| Crystal | System | Method | Remark | Gibbs energy of the product complex relative to the separated reactants (25 °C) [kJ/mol] |
|---|---|---|---|---|
| the aqueous cleavage of the Si-N bond of Si(NH2)F2-NH2 (a cluster model of silicon nitride) by OH⁻ | 3 further explicit waters, etchant at 1 mol/L, associative path | PBE0-D3(BJ)/SMD//B3LYP-D4 | this method missed its lab check | -72.1 |
| the aqueous cleavage of the Si-O bond of Si(OSiH3)2(OH)-OSiH3 (a cluster model of SiO2) by H2F3⁻ | 3 further explicit waters, etchant at 1 mol/L, associative path | PBE0-D3(BJ)/SMD//B3LYP-D4 | this method missed its lab check | 24.1 |
| hydrolysis of the Si–O bond in Si(OH)3-OGa(OH)2(H2O) (gallium silicate cluster model) by water in aqueous solution | +3 explicit H2O, pure H2O, associative | LC-ωPBE-D3(BJ)/SMD//B3LYP-D4 | this method missed its lab check; includes the metal's uptake of water; the metal may hold too few waters; forms with a further bridge, which can be much lower, were left out | 5.5 |
| the aqueous cleavage of the Si-O bond of Si(OSiH3)F2-OSiH3 (a cluster model of SiO2) by HF with H3O⁺ | 3 further explicit waters, etchant at 1 mol/L, its parts already together, associative path | PBE0-D3(BJ)/SMD//B3LYP-D4 | this method missed its lab check | 39.9 |
| Si–N bond cleavage by HF together with H3O⁺ in the silicon nitride cluster model Si(NHSiH3)3-NH2 in aqueous solution | explicit solvation by 3 extra waters, 1 molar etchant in preassociated form, associative channel | LC-ωPBE-D3(BJ)/SMD//B3LYP-D4 | this method missed its lab check | -102.6 |
| Ga–O bond cleavage in Ga(OH)2(H2O)-OGa(OH)2(H2O) (Ga2O3 cluster model) by HF2⁻ and NH4⁺ in aqueous solution | route starting with metal binding of the new group, in 1 M pre-associated etchant with 3 extra explicit solvent waters | r²SCAN-D4/SMD//B3LYP-D4 | this method missed its lab check; includes the metal's uptake of water; the metal may hold too few waters; forms with a further bridge, which can be much lower, were left out | -32.5 |
| aqueous-phase reaction of F⁻ with Si(OH)3-SiH3 (Si cluster model) that breaks the Si-Si bond | 2 added explicit waters, c(etchant) = 1 mol/L, along the associative path | PBE0-D3(BJ)/SMD//B3LYP-D4 | this method missed its lab check | -74.9 |
| Si nitride Si-N bond cleavage by H2PO4⁻ (Si(NHSiH3)2F-NHSiH3 cluster, aqueous phase) | 3 added explicit waters, c(etchant) = 1 mol/L, along the associative path | ωB97M-V/SMD//B3LYP-D4 | this method missed its lab check | -6.9 |
| aqueous Ta-O scission with HF as the etching species (TaO(OH)2-OTaO(OH)2 cluster for Ta2O5) | extra explicit waters: 3, etchant: 1 M, path: new group binds to the metal first | PBE0-D3(BJ)/SMD//B3LYP-D4 | this method missed its lab check; includes the metal's uptake of water; the metal may hold too few waters; forms with a further bridge, which can be much lower, were left out | -64.7 |
| rupture of the Sn–O linkage of Sn(OH)3–OSi(OH)3 (a molecular model of tin silicate) on reaction with HCl in water | route starting with metal binding of the new group, in 1 M pre-associated etchant with 3 extra explicit solvent waters | r²SCAN-D4/SMD//B3LYP-D4 | this method missed its lab check; includes the metal's uptake of water; the metal may hold too few waters; forms with a further bridge, which can be much lower, were left out | -71.7 |
| In-P bond breaking by HF2⁻(aq) in InP modeled as an In(OH)2(H2O)-PH2 cluster | extra explicit waters: 3, etchant: 1 M, path: new group binds to the metal first | ωB97M-V/SMD//B3LYP-D4 | this method missed its lab check; includes the metal's uptake of water; the metal may hold too few waters | -6.1 |
| the aqueous cleavage of the Ga-O bond of [Ga(OH)3-OSi(OH)3]⁻ (a cluster model of a silicate of Ga) by HF with H3O⁺ | 3 further explicit waters, etchant at 1 mol/L, its parts already together, a path on which the metal first binds the new group | ωB97M-V/C-PCM//B3LYP-D4 | this method missed its lab check; includes the metal's uptake of water; the metal may hold too few waters; forms with a further bridge, which can be much lower, were left out | -62.2 |
| the aqueous cleavage of the Si-O bond of SiF3-OH by acid hydrolysis with H3O⁺ | 3 further explicit waters, etchant at 1 mol/L, associative path | DLPNO-CCSD(T)/CBS//B3LYP-D4 plus ωB97M-V/SMD solvation | this method missed its lab check; probably too high, as the hydronium must stay beside the bond | 34.1 |
| the aqueous cleavage of the Si-N bond of Si(NHSiH3)(NH2)2-NH2 (a cluster model of silicon nitride) by acid hydrolysis with H3O⁺ | 3 further explicit waters, etchant at 1 mol/L, associative path | ωB97M-V/C-PCM//B3LYP-D4 | this method missed its lab check | -120.5 |
| aqueous cleavage of the Si-O bond of Si(OH)3-OH by HF with acetic acid | explicit solvation by 3 extra waters, 1 molar etchant in preassociated form, associative channel | ωB97M-V/C-PCM//B3LYP-D4 | this method missed its lab check | -3.0 |
| Zn–O bond scission in Zn(OH)(H2O)2–OGa(OH)2(H2O) by the HF2⁻ ion in water (cluster model of In-, Ga-, Zn- or Sn-based oxides like IGZO or ITO) | extra explicit waters: 3, etchant: 1 M, path: new group binds to the metal first | ωB97M-V/C-PCM//B3LYP-D4 | this method missed its lab check; includes the metal's uptake of water; the metal may hold too few waters; forms with a further bridge, which can be much lower, were left out | -19.1 |